Computed values

formula, space group, case, theory, remark, result
SnZrSe4, Imm2, -, "AMSET without the carriers' screening of phonons (r2SCAN's bands fitted to HSE06's, with spin-orbit coupling)", -, "POP share of the total electron scattering rate at 600 K (pure crystal) 81 %; n-type power factor anisotropy at 600 K (AMSET, best-axis peak over worst-axis value at the same doping) 203.0; n-type PF_max at 600 K (AMSET, best axis) 74.7 μW/(cm K²); electrical conductivity at an electron concentration of 10¹⁹ cm⁻³ and 600 K (AMSET) 24 S/cm; μe (n = 10¹⁹ cm⁻³, 600 K, AMSET) 15 cm² V⁻¹ s⁻¹"
InAuMg2S4, Cm, (31-1) facet, DFT-r2SCAN, perhaps lowered by a distortion, surface energy 0.4 J/m2
Na3LiWO5, P-1, -, DFT-r2SCAN, -, volume 11 Å3/atom
CdAg2SiSe2S2, C2, -, "G0W0@r2SCAN, with spin-orbit coupling where it matters, at 300 K", -, DOS mass of electrons mde from G0W0 quasiparticle bands 0.18 m_0
BeZnO2, I-42d, -, HSEsol, -, calculated bandgap energy 4.6 eV
Y2Si2O7 (YPS), P2_1/m, -, DD-RSH-CAM with spin-orbit coupling, -, "calculated DD-RSH-CAM direct–fundamental gap difference Eg,dir − Eg 0.11 eV"
Ti3Mg4O10, Pbca, -, DFT-r2SCAN, -, cutoff MFP giving half of the total lattice thermal conductivity at 300 K by the BTE with the r2SCAN meta-GGA 5.8 nm; r2SCAN BTE 4ph share of heat-carrying phonon scattering at T = 300 K 14.7 %
Ga4Mg2Si5O18, Cccm, -, DFT-r2SCAN, -, bulk modulus K 120 GPa